| compound | system | theory | remark | result |
|---|---|---|---|---|
| gaseous SeMe(SH) | name: methyl(sulfanyl)selenium | G0W0@ωB97X-D3(BJ)//ωB97X-D3(BJ) | - | IE of occupied level 7, numbered from the top with degenerate levels merged 19.9 eV |
| gaseous Ti(MeCp)Br3 | name: tribromo(methylcyclopentadienyl)titanium | G0W0@ωB97X-D3(BJ)//ωB97X-D3(BJ) | not checked against measurements | IE of occupied level 7, numbered from the top with degenerate levels merged 11.7 eV; IE of occupied level 8, numbered from the top with degenerate levels merged 13.4 eV; IE of occupied level 9, numbered from the top with degenerate levels merged 13.8 eV; IE of occupied level 10, numbered from the top with degenerate levels merged 14.1 eV; IE of occupied level 11, numbered from the top with degenerate levels merged 14.4 eV; IE of occupied level 12, numbered from the top with degenerate levels merged 14.7 eV |
| gaseous InHF | name: fluorohydridoindium | G0W0@ωB97X-D3(BJ)//ωB97X-D3(BJ) | not checked against measurements | IE of occupied level 7, numbered from the top with degenerate levels merged 15.0 eV; IE of occupied level 8, numbered from the top with degenerate levels merged 25.3 eV; IE of occupied level 9, numbered from the top with degenerate levels merged 25.6 eV; IE of occupied level 10, numbered from the top with degenerate levels merged 34.0 eV |
| gaseous SiMeCl3 | name: trichloro(methyl)silane | G0W0@ωB97X-D3(BJ)//ωB97X-D3(BJ) | - | IE of occupied level 7, numbered from the top with degenerate levels merged 17.6 eV |